Formula & Symmetry & Case & Functional & Mean distance to the nearest neighbour [Å] & Shortest distance from Mg to its first shell of neighbours [Å] & Longest distance from Mg to its first shell of neighbours [Å] \\
\hline
MgTiNi2Bi2 & R3m & +2% biaxial strain in the (0001) plane, other dimensions held & PBEsol & 2.582 & 2.719 & 3.097 \\